First-principles data

Q: What does r2SCAN+rVV10 give for Co2NbMoS6 [C2/m] (remark: the magnetic order is undecided)?
A: The highest magnetic moment on any atom is 1.96 μB, the magnetization is 0.03 T, the magnitude of the spin polarization at the Fermi level is 73 % and the ferromagnetic stabilization energy relative to the lowest competing magnetic order is -19 meV per magnetic atom.

Task: estimate the r2SCAN result for Sc2TiAl [#63] (remark: the magnetic order is undecided).
Answer: highest magnetic moment on any atom 1.12 μB, magnetization 0.30 T, magnitude of the spin polarization at the Fermi level 24 % and ferromagnetic stabilization energy relative to the lowest competing magnetic order 1 meV per magnetic atom

Q: What does r2SCAN give for MnOsB2 [P-6m2]?
A: The highest magnetic moment on any atom is 3.78 μB, the magnetization is 0.00 T, the magnitude of the spin polarization at the Fermi level is 0.00 % and the ferromagnetic stabilization energy relative to the lowest competing magnetic order is -22 meV per magnetic atom.

Q: What does r2SCAN give for Mn7B3 [#186]?
A: The highest magnetic moment on any atom is 2.87 μB, the magnetization is 0.81 T, the magnitude of the spin polarization at the Fermi level is 17 % and the ferromagnetic stabilization energy relative to the lowest competing magnetic order is -69 meV per magnetic atom.

Q: What does r2SCAN give for KMnCoGa2P [#129]?
A: The highest magnetic moment on any atom is 3.47 μB, the magnetization is 0.00 T, the magnitude of the spin polarization at the Fermi level is 0.00 % and the ferromagnetic stabilization energy relative to the lowest competing magnetic order is -173 meV per magnetic atom.

Task: estimate the HSE06 result for Fe16Al4Ge3O32 [#1] (remark: the magnetic order is undecided).
Answer: highest magnetic moment on any atom 3.92 μB, magnetization 1.26 T and ferromagnetic stabilization energy relative to the lowest competing magnetic order -40 meV per magnetic atom

Task: estimate the r2SCAN result for Mn5Fe3C4 [#38].
Answer: highest magnetic moment on any atom 2.41 μB, magnetization 0.00 T and magnitude of the spin polarization at the Fermi level 0.00 %

Q: What does r2SCAN+U+rVV10 give for Bi2CoSnO6 [#15]?
A: The highest magnetic moment on any atom is 2.59 μB, the magnetization is 0.00 T and the ferromagnetic stabilization energy relative to the lowest competing magnetic order is -6.4 meV per magnetic atom.